Calculated properties

With r2SCAN meta-GGA, we obtain for BaMg₆Si₂ [No. 123] an elastic constant (C11) of 93.2 GPa, an elastic constant (C12) of 21.6 GPa, an elastic constant (C13) of 29.2 GPa, an elastic constant (C33) of 71.2 GPa, an elastic constant (C44) of 40.6 GPa and an elastic constant (C66) of 41.6 GPa.

With r2SCAN meta-GGA, we obtain for SrCa2AsN [P4/mmm] an elastic constant (C11) of 141 GPa, an elastic constant (C12) of 29.5 GPa, an elastic constant (C13) of 18.0 GPa, an elastic constant (C33) of 137 GPa, an elastic constant (C44) of 41.8 GPa and an elastic constant (C66) of 56.3 GPa.

Calculations on C₁₂H₁₀ClFN₂O₂ [No. 2] with r2SCAN+rVV10 yield an elastic constant (C44) of 7.4 GPa, an elastic constant (C55) of 4.8 GPa, an elastic constant (C66) of 4.2 GPa, an elastic constant (C14) of -0.3 GPa, an elastic constant (C15) of 0.0 GPa and an elastic constant (C16) of 0.5 GPa.

Calculations on Ba6RhIn2 [P21/c] with r2SCAN meta-GGA yield an elastic constant (C11) of 22.0 GPa, an elastic constant (C12) of 11.4 GPa, an elastic constant (C13) of 11.9 GPa, an elastic constant (C22) of 16.4 GPa, an elastic constant (C23) of 10.5 GPa and an elastic constant (C33) of 25.0 GPa.

With r2SCAN+U, we obtain for barium nickel pyrophosphate (BaNiP₂O₇) [No. 2] an elastic constant (C24) of 6.2 GPa, an elastic constant (C25) of 6.5 GPa, an elastic constant (C26) of -3.1 GPa, an elastic constant (C34) of -0.1 GPa, an elastic constant (C35) of -5.1 GPa and an elastic constant (C36) of 4.5 GPa.

With r2SCAN meta-GGA, we obtain for SrAlTaO5 [C2/c] an elastic constant (C46) of 23.7 GPa.

With r2SCAN meta-GGA, we obtain for V₄Zn [No. 139] an elastic constant (C11) of 203 GPa, an elastic constant (C12) of 126 GPa, an elastic constant (C13) of 101 GPa, an elastic constant (C33) of 170 GPa, an elastic constant (C44) of 45.6 GPa and an elastic constant (C66) of 81.4 GPa.

Calculations on Y₁₂Co₅Sb [No. 71] with r2SCAN meta-GGA yield an elastic constant (C44) of 29.5 GPa, an elastic constant (C55) of 33.2 GPa and an elastic constant (C66) of 28.3 GPa.